Simulation summary

crystal & case & functional & remark & N_contacts/A for K(film)–V(electrode) [per nm²] & smallest interatomic separation between film-side K and electrode-side V [Å] & average K(film)–V(electrode) bond length [Å] & N_contacts/A for K(film)–Sr(electrode) [per nm²] & min. contact length (film K to electrode Sr) [Å] & mean contact distance d(K_film–Sr_electrode) [Å] \\
\hline
short-circuited thin-film capacitor of (001)-oriented P4mm KNbO3 contacted by the VO2 planes of two SrVO3(001) electrodes & 17 cation planes thick, ending in KO, cubic perovskite SrVO3 strained to fit the film, abrupt single-domain model, at the interface that the polarization points away from & r2SCAN+rVV10 & not checked against measurements & 25.4 & 3.34 & 3.34 & 6.3 & 3.68 & 3.68 \\